Computed values

Q: What does optB88-vdW//rev-vdW-DF2 give for the bond scission of adsorbed CH3N(CH)CH3 that gives CH3N(C)CH3* and H* on ruthenium (0001) (remark: the same calculation in rev-vdW-DF2 missed its lab check)?
A: The activation barrier relative to the adsorbed reactant is 0.15 eV.

Q: What does RPBE//rev-vdW-DF2 give for the reaction Mo(N(CH3)2)4* → Mo(CH3NCH2)(N(CH3)2)3* + H* on Mo(110) precovered with 4.6 NH per nm² (1.75 nm² cell) (remark: the reactant is unbound in this method, so this means little)?
A: The activation barrier relative to the adsorbed reactant is 0.44 eV.